Calculated properties

revTPSS run on ordered Mg0.5Cd1.5CuO3 (P3m1, trigonal) finished: electronic density of states near the Fermi level (within about 0.4 eV) = 0.295 states/eV per atom
DFT-PBEsol run on Ti6C5N (P-3m1, trigonal), constrained to the Zr6C5N lattice finished: electronic density of states near the Fermi level (within about 0.4 eV) = 0.249 states/eV per atom
r2SCAN+D3(BJ)-ATM run on NaSbSTe (Pmm2, orthorhombic) finished: electronic density of states near the Fermi level (within about 0.4 eV) = 0.173 states/eV per atom
DFT-PBEsol run on Hf2WTiO8 (C2/m, monoclinic), +1.6% isotropic strain within the (010) plane (remark: doubtful) finished: electronic density of states near the Fermi level (within about 0.4 eV) = 0.513 states/eV per atom
rSCAN run on Sn5CdO6 (Pm, monoclinic) finished: electronic density of states near the Fermi level (within about 0.4 eV) = 0.084 states/eV per atom
DFT-PBEsol run on IrRu (R-3m, rhombohedral), constrained to the IrCo lattice finished: electronic density of states near the Fermi level (within about 0.4 eV) = 0.784 states/eV per atom
DFT-PBEsol run on Pt3Ni5Si4 (P3m1, trigonal), under biaxial strain of +2.25% in the (10-10) plane, other dimensions fixed finished: electronic density of states near the Fermi level (within about 0.4 eV) = 0.431 states/eV per atom, E(ε) − E(0) = 13.00 meV atom⁻¹, mean in-plane stress σ∥ (positive = tensile) = 7.348 GPa
PBE+D3(BJ) run on W3SnS6Se2 (Pm), +1% biaxial strain in the (001) plane finished: electronic density of states near the Fermi level (within about 0.4 eV) = 0.185 states/eV per atom, E(ε) − E(0) = 2.429 meV atom⁻¹, mean in-plane stress σ∥ (positive = tensile) = 2.100 GPa
DFT-PBE run on PbRu3O8 (Cmmm), -1% biaxial strain in the (001) plane finished: electronic density of states near the Fermi level (within about 0.4 eV) = 0.604 states/eV per atom, E(ε) − E(0) = 1.977 meV atom⁻¹, mean in-plane stress σ∥ (positive = tensile) = -2.577 GPa
DFT (r2SCAN) run on TaSiC2 (P3m1, trigonal), +1% isotropic strain within the (0001) plane finished: electronic density of states near the Fermi level (within about 0.4 eV) = 0.269 states/eV per atom
DFT-PBE run on Li13Sn5 (P-3m1, trigonal), +0.8% uniaxial deformation along [1-100] finished: electronic density of states near the Fermi level (within about 0.4 eV) = 0.184 states/eV per atom
rev-vdW-DF2 run on filled skutterudite LaFe4P12, +0.75% isotropic strain within the (001) plane (remark: doubtful) finished: electronic density of states near the Fermi level (within about 0.4 eV) = 0.295 states/eV per atom
optB86b-vdW run on VMoGe4 (P21/m, monoclinic), -2% uniaxial deformation along [100] finished: electronic density of states near the Fermi level (within about 0.4 eV) = 0.441 states/eV per atom
DFT-PBEsol run on ZrTaW2Si8 (C222, orthorhombic), -2% uniaxial deformation along [100] finished: electronic density of states near the Fermi level (within about 0.4 eV) = 0.368 states/eV per atom, E(ε) − E(0) = 3.247 meV atom⁻¹, stress along the uniaxial loading direction (positive for tension) = -3.401 GPa
DFT-PBEsol run on Ti3Ge2Si (P63/mmc, hexagonal) finished: electronic density of states near the Fermi level (within about 0.4 eV) = 0.371 states/eV per atom
DFT-PBEsol run on RuCoPd2Si8 (P4mm), -3% biaxial strain in the (001) plane finished: electronic density of states near the Fermi level (within about 0.4 eV) = 0.304 states/eV per atom, E(ε) − E(0) = 9.306 meV atom⁻¹, mean in-plane stress σ∥ (positive = tensile) = -3.414 GPa
DFT (LDA) run on BaHfIr6Si4 (P6/mmm) (remark: doubtful) finished: electronic density of states near the Fermi level (within about 0.4 eV) = 0.358 states/eV per atom
rev-vdW-DF2 run on CuIn4GaS8 (F-43m, cubic), -1% isotropic strain within the (111) plane finished: electronic density of states near the Fermi level (within about 0.4 eV) = 0.077 states/eV per atom
DFT (LDA) run on cobalt pentlandite (Co9S8), -3% uniaxial deformation along [001] finished: electronic density of states near the Fermi level (within about 0.4 eV) = 0.378 states/eV per atom, E(ε) − E(0) = 9.236 meV atom⁻¹, stress along the uniaxial loading direction (positive for tension) = -7.846 GPa
DFT-PBEsol run on zirconium dodecaboride (Fm-3m, cubic) finished: electronic density of states near the Fermi level (within about 0.4 eV) = 0.100 states/eV per atom
DFT (r2SCAN) run on chromium(IV) oxide (Pnma, orthorhombic), without spin polarization finished: electronic density of states near the Fermi level (within about 0.4 eV) = 0.813 states/eV per atom
DFT-PBE run on ordered Ba0.5Ca0.5MgZn (Amm2, orthorhombic), +2% isotropic strain within the (100) plane finished: electronic density of states near the Fermi level (within about 0.4 eV) = 0.661 states/eV per atom, mean in-plane stress σ∥ (positive = tensile) = 0.867 GPa
DFT (r2SCAN) run on Sr3HfMn2O9 (P4mm), -1.5% biaxial strain in the (001) plane finished: electronic density of states near the Fermi level (within about 0.4 eV) = 0.252 states/eV per atom, largest on-site spin moment = 2.761 μ_B, E(ε) − E(0) = 5.861 meV atom⁻¹, mean in-plane stress σ∥ (positive = tensile) = -4.135 GPa
DFT (r2SCAN) run on WTi2VO8 (Pm, monoclinic) finished: electronic density of states near the Fermi level (within about 0.4 eV) = 0.256 states/eV per atom, degree of spin polarisation around EF = 54.81 %, largest on-site spin moment = 1.312 μ_B
DFT-PBEsol run on ordered Hf0.5Zr0.5WS4 (C2/m, monoclinic) finished: electronic density of states near the Fermi level (within about 0.4 eV) = 0.472 states/eV per atom
DFT-PBE run on RuCo2NiSi8 (P2/m), -2.4% biaxial strain in the (100) plane finished: electronic density of states near the Fermi level (within about 0.4 eV) = 0.357 states/eV per atom, E(ε) − E(0) = 11.17 meV atom⁻¹, mean in-plane stress σ∥ (positive = tensile) = -5.251 GPa
DFT-PBE run on Ti5Sn3 (P63/mcm), +2.4% biaxial strain in the (0001) plane, other dimensions held finished: electronic density of states near the Fermi level (within about 0.4 eV) = 1.005 states/eV per atom, E(ε) − E(0) = 17.94 meV atom⁻¹, mean in-plane stress σ∥ (positive = tensile) = 6.153 GPa
LAK run on HfTi6C7 (R-3m, rhombohedral) finished: electronic density of states near the Fermi level (within about 0.4 eV) = 0.129 states/eV per atom
DFT-PBE run on TaIr2WO8 (Cmm2, orthorhombic), constrained to the TaNb2WO8 lattice (remark: doubtful) finished: electronic density of states near the Fermi level (within about 0.4 eV) = 0.338 states/eV per atom
DFT-PBEsol run on Nb3W2Si3 (P63/mcm, hexagonal) finished: electronic density of states near the Fermi level (within about 0.4 eV) = 0.698 states/eV per atom
DFT-PBEsol run on ordered Ta0.375Nb0.625N (P3m1, trigonal), +1.5% uniaxial deformation along [0001] finished: electronic density of states near the Fermi level (within about 0.4 eV) = 0.096 states/eV per atom, E(ε) − E(0) = 5.505 meV atom⁻¹, stress along the uniaxial loading direction (positive for tension) = 11.22 GPa
DFT (LDA) run on CoNiSi4 (C2/m, monoclinic), -2.4% isotropic strain within the (001) plane finished: electronic density of states near the Fermi level (within about 0.4 eV) = 0.177 states/eV per atom